Calculated properties

Compound; Symmetry; Case; Theory; Remark; Result
zinc(II) oxide (ZnO); -; Ru-on-Zn substitution (Ru_Zn), N↑ − N↓ equivalent to 1 μB at q = +3 and 0 μB at q = +2; HISS; such barriers missed their lab check, and real ones can be far lower; "Eb,n (classical, CC diagram, q = +3 before capture) 1.02 eV; Eb (Marcus), electron capture, q = +3 1.16 eV; classical activation energy for hole capture at charge +2, from the CC diagram 0.05 eV; non-radiative hole-capture barrier by Marcus theory, starting from charge state +2 0.06 eV"
amorphous form of In2O3; -; "In atom (bonded to 5 O; to 6 O without the defect; 2.56 Å from the defect) at an O vacancy holding one H (charge +1; as H on metal; the missing O was bonded to 4 In; nearest metals In at 2.3 Å, In at 2.4 Å, In at 2.5 Å, In at 2.6 Å and In at 3.5 Å)"; HSE06 on r²SCAN geometries; "such values missed their lab check, which had only other elements; a learned potential made the glass"; ¹¹⁵In quadrupole coupling C_Q (eQV_zz/h) -307 MHz
tetragonal titanium trialuminide (TiAl3); No. 139; vacancy-mediated migration of W, starting from an W_Al–V_Al pair, whose minimum-energy arrangement puts W on the Ti sublattice; PBEsol on r²SCAN geometries; "the same calculation in r2SCAN missed its lab check; a lower, disordered structure isn't counted; an upper bound"; activation energy of diffusion at a fixed vacancy concentration 0.80 eV
RuAl; Pm-3m; cleavage through a sheet of Si on Ru sites in the (110) plane, 1.99 Si per nm² or 1 per 4 primitive cells of the plane, neutral cell, cut between atomic planes 2.11 Å apart, with Ru and Al outermost on both sides, with Si on the relaxed surface after cleaving; r2SCAN meta-GGA; r2SCAN probably overstates the clean faces' magnetism; work function Φ (of the face with Si) 4.71 eV
a single Mg adatom on monolayer 1T-ZrS2; -; -; DFT (PBEsol); the same calculation in r2SCAN+rVV10 missed its lab check on barriers; adatom migration barrier for hopping in the most favourable direction 0.652 eV
the reaction Al(CH3CH(CH2)CH3)3* → Al(CH3CH(CH2)CH3)2* + CH3CH(CH2)CH3* on Al/Sc-terminated Al3Sc(111) precovered with 2.0 (MeCp) per nm²; -; 2.03 nm² cell; harmonic transition-state theory on r²SCAN+rVV10//rev-vdW-DF2; "the same calculation in rev-vdW-DF2 missed its lab check on clean surfaces' barriers; the surface itself rearranges; any barrier to entering the layer is left out; may be too fast, as any rise to the separated fragments isn't counted"; base-10 logarithm of the reaction probability per incident gas molecule at 300 °C, if not blocked by the layer -0.1
m-hafnium dioxide; -; H–vacancy complex (H_i–V_O), 4-fold Hf-coordinated O site, mean distance 2.20 Å, total magnetic moment 0 μB for q = -1 and 1 μB for q = -2; HISS; such values missed their lab check; vertical photoionisation energy for electron release from charge state -2 1.25 eV
amorphous Ta2O5 surface with an OH density of 4.7 nm⁻²; -; "reaction O-Ta(NMe2)4* + H2O → O-Ta(NMe2)3(OH)* + HNMe2 (co-reactant's ligand exchange; following O-H* + Ta(NMe2)5 → O-Ta(NMe2)4* + HNMe2; the grafted Ta is bonded to one O and one OH of the surface), A = 1.27 nm² per surface cell"; HSE06-D3(BJ)//r²SCAN+rVV10; "not checked against measurements; one patch of a glass that a learned potential made"; "pre-reaction adsorption energy, negative when bound -0.10 eV; E_rxn (separated products vs. separated reactants) 0.03 eV; reaction energy from separated reactants to separated products, best site found -0.75 eV; reaction energy to the adsorbed product state, referenced to the separated reactants, before desorption -0.82 eV; E_des of the gaseous product 0.85 eV"
HI on Ru(0001) with 9.8 preadsorbed CO per nm²; -; in-plane cell area 1.02 nm²; RPBE//rev-vdW-DF2; the same calculation in rev-vdW-DF2 missed its lab check on clean surfaces; Ead (negative = bound) 0.54 eV
germanium (Ge); -; P–As complex (P_Ge–As_Ge), N↑ − N↓ equivalent to 0 μB at q = +2 and 1 μB at q = +1; DD-r²SCAN; the pair isn't bound at some charges; "configuration-coordinate difference ΔQ between the q = +2 and q = +1 equilibrium geometries 3.12 amu^½ Å; largest atomic displacement between the +2 and +1 charge states 0.22 Å"
bond scission of adsorbed C2H2 that gives CHC* and H* on rhodium (100); -; -; r²SCAN+rVV10//rev-vdW-DF2; not checked against measurements; ΔrE for separately adsorbed species -0.01 eV
amorphous Si2N2O with 1.7 NH2/nm², 3.4 OH/nm² and 3.4 NH/nm², after uptake of 0.8 HF/nm²; -; surface area of 1.18 nm² per cell; r²SCAN+rVV10; "a rebuilt layer, which a real surface needn't reach; one patch of a glass that a learned potential made; the starting surface has a lower form"; "mean net atomic charge (Bader) before modification, surface N that gains 1 added H neighbors -2.37 e; mean Bader charge of surface N bonded to 1 added H, after modification -2.03 e; mean N–Si back-bond length before modification, for back bonds that stay intact, surface N bonded to 1 of the added H 1.753 Å; mean interatomic distance along intact N–Si back bonds in the modified surface, for surface N binding 1 added H 1.695 Å"
sapphire (aluminium oxide); -; Zr–F complex (Zr_Al–F_O), charge -2, atom: Zr with 5 O at 2.10 to 2.47 Å, 1 F at 2.20 Å and 1 Al at 2.60 Å, part of the defect; PBEsol ΔSCF on r²SCAN geometries; such values missed their lab check, which had only other elements; ΔEB(Zr 3d) relative to Zr_Al (q = +1) -4.46 eV
α-cristobalite SiO2(101) with 4.9 single silanols per nm²; -; "reaction Mg-O-H* + SiMe3(NMe2) → Mg-O-SiMe3* + HNMe2 (next cycle's ligand exchange; following O-H* + MgCp2 → O-Mg(C5H5)* + CpH and then O-Mg(C5H5)* + H2O → O-Mg(OH)* + CpH; the grafted Mg is bonded to two O and one OH of the surface), 1.63 nm² cell"; r²SCAN+rVV10; "this method missed its lab check on barriers; a higher saddle may lie on the way; other bonds change too; the reference surface relaxed to a lower form; the saddle covers only part of the step; the starting fragment isn't quite the equation's"; "Ea,rev (from adsorbed products) 1.22 eV; overall Ea (max. rise from any state to a later state, incl. desorption) 0.98 eV"
bond scission of adsorbed BF3 that gives BF2* and F* on iridium (100); -; -; RPBE//rev-vdW-DF2; not checked against measurements; ΔrE for separately adsorbed species 0.78 eV
clean AlN(10-10) surface; -; "C atom (in C6H14N; bonded to 3 H and C; C-C 1.54 Å; one of 2 alike) of the adsorbed product of the step SiH3(NiPr2) → SiH3* + NiPr2*, at a coverage of 1.08/nm²"; PBEsol ΔSCF on r²SCAN+rVV10 geometries; "not checked against measurements; the product may have lower forms"; chemical shift ΔEb of the carbon 1s binding energy relative to carbon bonded to 3 hydrogen atoms and to carbon in SiH3(NiPr2) vapour -0.49 eV